DFT results

Q: What does HSE06 give for the (110) surface of GaAlSb2 in I-42d (17.4 Å film)?
A: The calculated direct band gap is 1.499 eV.

Q: What does r²SCAN+SOC give for the (10$\bar{1}$0) face of NbCu$_{2}$ in P6$_{3}$/mmc (slab thickness = 4.2 Å)?
A: The vacuum work function is 3.9 eV.

Q: What does rev-vdW-DF2 give for Sn6Te7S2 in P1?
A: The formation energy from the elements is -0.3 eV/atom.

Task: estimate the HISS result for the (110) face of RuIr$_{8}$ in I4/mmm (slab thickness = 22.9 Å) (remark: doubtful: it includes the strain energy of another functional's geometry).
Answer: surface energy per unit area 3.7 J m⁻²